crystal & case & functional & remark & result \\
\hline
Ni + Sb system (two neutral atoms in free space) & lowest-lying state found, measured from the free-atom dissociation limit & scalar-relativistic ωB97M-V & not checked against measurements & interaction energy (2.2 Å apart) -1.715 eV \\
Na + Br system (two neutral atoms in free space) & lowest-lying state found, measured from the free-atom dissociation limit & scalar-relativistic Hartree-Fock & not checked against measurements & interaction energy (1.8 Å apart) 1.437 eV; interaction energy (2 Å apart) -1.118 eV \\